Calculations on Al2CCa6 [No. 12] with HSE12s yield a theoretical band gap of 0.00 eV. With r2SCAN, we obtain for Rh3Sn [No. 139] a volume of 15.1 Å³ per atom. With PBEsol, we obtain for AlNb2W [No. 225] (remark: doubtful: the cell is unstable against strain in DFT) an elastic constant C11 of 184.9 GPa, an elastic constant C12 of 203.7 GPa and an elastic constant C44 of 75.17 GPa. Calculations on Cl5FFr2GaNa [No. 107] ([110]–[001] shear strain: +5.4%) with r2SCAN+D3(BJ)-ATM yield an energy relative to the unstrained cell of 4.570 meV/atom and a shear stress of 1.032 GPa.